First-principles data

gaseous Si(OMe)3(OCH2CF3), name: trimethoxy(2,2,2-trifluoroethoxy)silane by G0W0@ωB97X-D3(BJ)//ωB97X-D3(BJ) (remark: not checked against measurements) -> binding energy of occupied level 27, counted from the highest, with levels of like energy grouped 32.5 eV, binding energy of occupied level 28, counted from the highest, with levels of like energy grouped 38.2 eV, binding energy of occupied level 29, counted from the highest, with levels of like energy grouped 40.9 eV